First-principles data

| compound | symmetry | case | method | remark | substitution energy E_sub [eV] |
|---|---|---|---|---|---|
| CaNi3O4 | No. 223 | S_O, 1 in every 16 substituted | DFT-LDA | doubtful: it includes the strain energy of another functional's geometry | 3.0 |
| Ti3Se4 | P63/m | Ir substituting for Ti, 1 in 12 | PET-OMat-S (machine-learned potential) | - | 3.0 |
| Be3Zn3SeTe5 | P3m1 | I substituting for Te (site 5 of 5), 1 in 15 | GGA-PBEsol | - | 1.2 |
| sulphotsumoite (Bi3STe2) | - | Si_Bi (next to 3 Bi), 1 in every 18 substituted | r2SCAN+D3(BJ)-ATM | doubtful: it includes the strain energy of another functional's geometry | 1.2 |
| PtS8SnZr2 | No. 164 | Rh_Pt, 1 in every 4 substituted | rev-vdW-DF2 | - | 0.4 |
| AlGa4InP6 | No. 5 | Cd_In, 1 in every 4 substituted | HSE | doubtful | 1.5 |
| tetragonal LaVO4 | I41/amd | Zn substituting for V, 1 in 6 | WC | doubtful: it includes the strain energy of another functional's geometry | 11.0 |
| ILiO3 | No. 143 | Cd_Li, 1 in every 6 substituted | GGA-PBEsol | - | 3.8 |
| ZrTaSe4 | P-3m1 | Br substituting for Se (next to 3 Ta), 1 in 16 | vdW-DF3-opt1 | - | -0.6 |
| HfSnTe4 | No. 36 | Bi_Te (site 4 of 4), 1 in every 24 substituted | DFT-LDA | doubtful: it includes the strain energy of another functional's geometry | 0.6 |
| As3CsMg4 | No. 123 | Ge_As (8-fold site), 1 in every 12 substituted | HSE | doubtful: it includes the strain energy of another functional's geometry | 2.3 |
| ordered PbS0.75Se0.25 | No. 47 | Cl_Se, 1 in every 4 substituted | r2SCAN+rVV10 | doubtful: it includes the strain energy of another functional's geometry | -0.2 |
| ordered GaP0.125As0.875 | No. 121 | Ge_Ga (next to 3 As and 1 P), 1 in every 16 substituted | HSE | doubtful | 1.8 |
| Ti5Se4 | I4/m | Ni substituting for Ti (12-fold site), 1 in 15 | DFT-LDA | doubtful: it includes the strain energy of another functional's geometry | 0.9 |
| Nb2Ir2GaBi | Fdd2 | Pd substituting for Ir, 1 in 8 | HSE | doubtful: it includes the strain energy of another functional's geometry | 1.6 |
| orthorhombic PtSi | - | Al_Pt, 1 in every 16 substituted | r²SCAN | doubtful | 2.1 |
| O8SiTi3 | No. 8 | vanadium on the Ti site (5-fold site), 1 in every 9 substituted | r2SCAN+D3(BJ)-ATM | doubtful: it includes the strain energy of another functional's geometry | 2.0 |
| PbSe2 | No. 140 | S_Se, 1 in every 16 substituted | DFT-LDA | - | -0.2 |
| stannite Ag2SnTe4Zn | - | Cu_Zn, 1 in every 4 substituted | r²SCAN | - | 0.8 |
| Ba3O5Si | No. 140 | Fe_Si, 1 in every 4 substituted | mBEEF | doubtful: it includes the strain energy of another functional's geometry | 6.1 |
| Al7AuLa2 | No. 99 | Si_Al (site 2 of 5), 1 in every 28 substituted | r2SCAN+SOC | doubtful: it includes the strain energy of another functional's geometry | 0.1 |
| AlGa3In4N8 | No. 35 | C_N (next to 3 Ga and 1 In), 1 in every 16 substituted | r2SCAN+D4 | - | 3.4 |
| FeMgP2Ru | No. 119 | Ni_Ru, 1 in every 5 substituted | HSE | doubtful: it includes the strain energy of another functional's geometry | 0.3 |
| Al3Pt5 | No. 55 | Ni_Al (next to 2 Al and 10 Pt), 1 in every 12 substituted | MACE-MPA-0 (machine-learned potential) | - | 2.1 |